Computed values

Within r2SCAN, the (110) surface of RuPdAs (F-43m) (12.1 Å film) is found to have a surface energy of 1.49 J/m2.